compound	space group	case	functional	remark	result	observed
tetragonal Hf2Ge (hafnium germanide)	I4/mcm	substitutional Bi impurity at the Hf site, site fraction 1/16	r2SCAN	-	substitutional energy 2.72 eV	-
Ga2SeS	R3m	sheet, 2 layers	r2SCAN+D3(BJ)	doubtful	electron affinity 3.55 eV	-
AcTlSe2	R-3m	-	r2SCAN	-	harmonic mean of the directional hole effective masses 0.352 m₀	-
monoclinic Sc5GaN6 (scandium gallium nitride)	C2/m	neutral Sc-site vacancy (site 3 of 3), 36-atom simulation cell, with respect to the elemental phases	PET-OMat-S (machine-learned potential)	-	formation enthalpy 8.67 eV	-
monoclinic InGa3Al8As12 (indium gallium aluminum arsenide)	Cm	-	PET-OMAD-S (machine-learned potential)	-	Voigt–Reuss–Hill shear modulus 35.07 GPa; E_Hill 89.17 GPa; largest normal-mode wavenumber at the simulation cell's Brillouin-zone center 352.1 cm-1; mixing enthalpy with respect to Imm2 InAl2As3 and Imm2 GaAl2As3 1.735 meV per atom; Poisson's ratio (Voigt–Reuss–Hill average) 0.271; theoretical Vickers hardness (Hv, empirical model) 5.295 GPa	-
Ca2Cu3 intermetallic	-	(10-10) thin film, around 11 Å in thickness	PBEsol	doubtful	density of states within about 0.2 eV of the Fermi energy 0.625 states/eV per atom	-
ferroelectric monobasic potassium phosphate	-	substitutional Si impurity at the P site, site fraction 1/4	TASK	-	calculated maximum gap around the Fermi energy 7.648 eV; calculated ε(lowest unoccupied) − ε(highest occupied) 0.727 eV	undoped KH2PO4 (I-42d): band gap = 6.95 eV (298 K)
monoclinic Zr5TiC6 (zirconium titanium carbide)	C2/m	(1 0 0) surface plane, 20.8 Å slab	r2SCAN+SOC	doubtful: it includes the strain energy of another functional's geometry	surface energy per unit area 1.61 J/m²	-
cubic TiMnRuSn intermetallic	F-43m	-	PBEsol+DMFT	-	maximum PM-phase persistent d-shell moment 1.264 μ_B; max. d-shell μ_inst 2.263 μ_B; mass enhancement factor 2.026	-
monoclinic HfTiSe3Te	Pm	2D sheet, layer number N = 1	HISS	doubtful	electron affinity 4.87 eV	-
rhombohedral BaCaF2 (barium calcium fluoride)	R-3m	-	PBEsol	-	cell volume per atom 25.5 Å3/atom	-
Cs3CoCl5	I4/mcm	-	PBEsol	-	maximum site-projected spin moment 2.360 μ_B	ordered moment = 3.2 μB (tetragonal, for Co, neutron diffraction)